Computed values

Within DFT (PBEsol), Hf$_2$ZrNbO$_8$ [#25] is found to have an a-axis lattice constant of 3.562 Å, a lattice parameter b of 7.120 Å, a lattice parameter c of 5.102 Å, a mass density of 8.587 g/cm^3, an avg. NN distance r$_{NN}$ of 2.056 Å and a minimum first-shell distance around Nb of 2.028 Å.

Within PET-MAD-S 1.6+D3(BJ) (machine-learned potential), BaLa$_2$TiO$_6$ [#155] (at 4 gigapascals) is found to have a V/N of 16.6 Å³/atom.